Calculated properties

* Ca2MgCu4Si3 (space group #115): DFT (r2SCAN) field gradient Vzz (Ca) 1.35 ×10²¹ V/m², field gradient's asymmetry (Ca) 0.24, quadrupole coupling size (Ca) 1.34 MHz, highest NQR line (Ca) 0.285 MHz, field gradient Vzz (Mg) 0.94 ×10²¹ V/m², field gradient's asymmetry (Mg) 0.00
* C14H8Mn2N2O10 (space group #14): r2SCAN+rVV10 field gradient Vzz (N) -7.86 ×10²¹ V/m², field gradient's asymmetry (N) 0.29, quadrupole coupling size (N) 3.89 MHz, highest NQR line (N) 3.20 MHz, field gradient Vzz (Mn) 2.64 ×10²¹ V/m², field gradient's asymmetry (Mn) 0.95
* Ca3Ni2As4 (space group C2/m): DFT (r2SCAN) field gradient Vzz (Ni) 1.74 ×10²¹ V/m², field gradient's asymmetry (Ni) 0.60, quadrupole coupling size (Ni) 6.81 MHz, highest NQR line (Ni) 3.60 MHz
* BaSr3Pt8 (space group #160): DFT (r2SCAN) field gradient Vzz (Ba) -0.43 ×10²¹ V/m², field gradient's asymmetry (Ba) 0.00, quadrupole coupling size (Ba) 2.47 MHz, highest NQR line (Ba) 1.24 MHz